| Compound | Symmetry | Method | N(E) within ~0.2 eV of E_F [states/eV per atom] |
|---|---|---|---|
| thorium vanadium hydride (ThV2H2) | P6/mmm | DFT (r2SCAN) | 0.852 |